Computed values

Task: estimate the DD-RSH-CAM with spin-orbit coupling result for Ca2SeI2 (R-3m).
Answer: calculated minimum direct energy gap less the fundamental gap with the dielectric-dependent range-separated hybrid DD-RSH-CAM 0.74 eV